Simulation summary

With r²SCAN+rVV10 with HSE06 band edges, we obtain for R-3m NaInSe2(11-20) on C2/m MgV2O6(001) a valence band lineup (NaInSe2 measured from MgV2O6) of 1.98 eV and a conduction band lineup (NaInSe2 measured from MgV2O6) of -0.22 eV. With r²SCAN with HSE06 band edges, we obtain for the InAlAs2(110)–PtGa2 interface (remark: this method failed a lab check: a barrier's change between two contacts on one III–V crystal; this method failed a lab check: a barrier's change between two nitrides or other such compounds on Si or Ge) an Ec − EF at the interface of 0.59 eV and an EF − Ev at the interface of 0.77 eV. With r²SCAN+rVV10 with HSE06 band edges, we obtain for Pnma TiSi(110) on P-4m2 CdZnTe2(112) [zincblende (110)] (remark: this method failed a lab check: a barrier's change between two metals on one substrate) an Ec − EF at the interface of 0.57 eV and an EF − Ev at the interface of 0.96 eV. With r²SCAN+rVV10, we obtain for BL NbSe2 (SG #160) an interfacial normal stiffness of 74.6 GPa/nm, a tangential stiffness of 17.2 GPa/nm and an interlayer gap d_gap (nucleus to nucleus) of 3.112 Å. With r²SCAN+rVV10, we obtain for Pnma Cr3C2(101) on P63/mmc Cr2AlC(10-10) an ideal work of separation of 4.38 J m-2, a shortest interfacial contact distance of 1.88 Å and a contact potential difference Φ(Cr3C2) − Φ(Cr2AlC) of 0.02 eV. Calculations on the Si(110)–Nb3In interface with r2SCAN meta-GGA yield a specific interface energy γi of -0.03 J m-2. Calculations on the Ru(0001)/ZrO2(210) (polar orthorhombic hafnia structure) interface with r²SCAN+rVV10 (remark: this method failed a lab check: a work of adhesion's change between two substrates) yield an ideal work of separation of 1.34 J m-2, an interfacial work of adhesion (bounded above by 2γ of the metal) of 1.34 J m-2 and a contact angle θ of 126 degrees. With r²SCAN+rVV10, we obtain for WP2(010) on top of YSb(100) an ideal work of separation of 0.93 J m-2, a shortest interfacial contact distance of 2.49 Å and a contact potential difference Φ(WP2) − Φ(YSb) of 0.97 eV. With r²SCAN with HSE06 band edges, we obtain for the Si(111)–CoSi2 interface, with interfacial Te (remark: this method failed its lab check) an Ec − EF at the interface of 0.17 eV and an EF − Ev at the interface of 0.95 eV. With r²SCAN with hybrid band edges, we obtain for the 4H-SiC–a-Ta0.8Dy0.2O2.3 interface (remark: a learned potential made the glass; 4f levels left out) a ΔEv (barrier for holes) of 2.277 eV. Calculations on the WN(0001)/LiCoO2(0001) contact with r²SCAN+rVV10 with HSE06 band edges (remark: this method failed a lab check: a barrier's change between two metals on one substrate) yield an Ec − EF at the interface of 2.52 eV and an EF − Ev at the interface of 1.73 eV. Calculations on 1L-HfS2/1L-MgAl2Se4 with HSE06 with r²SCAN's spin-orbit shift yield a calculated energy gap of MgAl2Se4 of 2.101 eV and a calculated energy gap of HfS2 of 2.007 eV. Calculations on the NbIr3(100)/SrZn2P2(10-11) contact with r²SCAN+rVV10 with HSE06 band edges (remark: this method failed a lab check: a barrier's change between two metals on one substrate) yield an Ec − EF at the interface of 0.52 eV and an EF − Ev at the interface of 0.93 eV. With r²SCAN+rVV10, we obtain for the Pt(001)/Mo2C(110) (ζ-Fe2N structure) interface (remark: this method failed its lab check) an ideal work of separation of 4.55 J m-2, an interfacial work of adhesion (bounded above by 2γ of the metal) of 4.55 J m-2 and a contact angle θ of 35 degrees. Calculations on hexagonal CdS(10-10) on top of Mg2Si(110) with r²SCAN+rVV10 yield an ideal work of separation of 0.80 J m-2, a shortest interfacial contact distance of 2.23 Å and a dipole-induced potential shift at the interface of 0.96 eV. With r²SCAN+rVV10 with HSE06 band edges, we obtain for the body-centered cubic W(100)/MgO(100) contact (remark: this method failed a lab check: a barrier's change between two metals on one substrate) an Ec − EF at the interface of 2.37 eV and an EF − Ev at the interface of 4.32 eV. Calculations on the Nb(110)/TiSi2(010) (C49 structure) interface with r²SCAN+rVV10 yield an interfacial distance of 1.93 Å. With r²SCAN+rVV10, we obtain for Mg2Sn(111) on top of Pr2O2Te(101) an ideal work of separation of 1.07 J m-2, a shortest interfacial contact distance of 1.93 Å and a dipole-induced potential shift at the interface of 1.72 eV. Calculations on the SiGe(100)–Sc3Si5 interface with r²SCAN with HSE06 band edges yield an Ec − EF at the interface of 0.31 eV and an EF − Ev at the interface of 0.73 eV. With r²SCAN+rVV10, we obtain for the Rh(111)/Sr-terminated SrHfO3(010) (orthorhombic perovskite structure) interface an interfacial distance of 2.31 Å. With r²SCAN+rVV10, we obtain for I4/mcm CuAl2(101) on Pmn21 Cu2CdSiS4(010) a shortest interfacial contact distance of 2.35 Å and a dipole-induced potential shift at the interface of 0.28 eV. Calculations on Pnma YAlO3(100) on Fm-3m Au(110) with r²SCAN+rVV10 (remark: an idealized interface; this method failed its lab check) yield an inverse interface capacitance 1/Ci (ions frozen) of 2.2 m²/F and an EOT adder in the frozen-ion approximation of 0.8 Å. Calculations on a largely disordered MgNb/a-ZrO2 stack, with 7 interfacial O atoms per nm² with r²SCAN with HSE06 band edges (remark: a learned potential made the glass; doubtful) yield an EF − Ev at the interface of 4.413 eV. Calculations on amorphous Y0.8Nb0.2O1.7 on GaN with r²SCAN with hybrid band edges (remark: a learned potential made the glass; this method failed a lab check: barrier for electrons) yield a ΔEc (Y0.8Nb0.2O1.7 relative to GaN) of 1.301 eV. With r²SCAN+rVV10, we obtain for the Cr(110)/Ga2O3(100) (β-gallia structure) interface an interfacial distance of 1.95 Å. With r²SCAN+rVV10, we obtain for F-43m GaP(100) on F-43m ZnS(100), fit 2 a valence band lineup (GaP measured from ZnS) of 0.52 eV. Experimentally, the interface of ZnS with GaP has a valence band offset of 0.83 eV (GaP's edge is the higher). Calculations on Cu3Sn(001) on top of SrGeTeO6(11-20) with r²SCAN+rVV10 (remark: this method failed a lab check: work of separation) yield an ideal work of separation of 1.40 J m-2. With r²SCAN+rVV10 with HSE06 band edges, we obtain for the RhSi(100)/LaP(100) contact (remark: this method failed a lab check: a barrier's change between two metals on one substrate) an Ec − EF at the interface of -0.30 eV and an EF − Ev at the interface of 0.37 eV. With r²SCAN+rVV10, we obtain for cubic ZrO2(111) on top of MgB7(001) an ideal work of separation of 1.64 J m-2, a shortest interfacial contact distance of 1.44 Å and a dipole-induced potential shift at the interface of 0.22 eV. With r²SCAN with HSE06 band edges, we obtain for the AlGaN2(0001)–TiS interface (remark: this method failed its lab check) an Ec − EF at the interface of 0.89 eV and an EF − Ev at the interface of 3.29 eV. With r²SCAN with HSE06 band edges, we obtain for Pd2Ge on N-terminated diamond(001) (remark: this method failed its lab check) an Ec − EF at the interface of 3.27 eV and an EF − Ev at the interface of 2.02 eV. Calculations on Fd-3m LiZn(111) on Pnma Sn2S3(001) with r²SCAN+rVV10 yield a shortest interfacial contact distance of 2.35 Å and a dipole-induced potential shift at the interface of -1.89 eV.